DFT results

formula & symmetry & case & theory & remark & net magnetic moment μ [μB/atom] \\
\hline
LiUN$_2$(001) & I4$_1$/amd, tetragonal & slab thickness = 11.0 Å & TASK & - & 0.25 \\
Hf$_3$ZrMn$_2$GaSb$_2$ & Amm2, orthorhombic & - & r2SCAN & not the ground state & 0.74 \\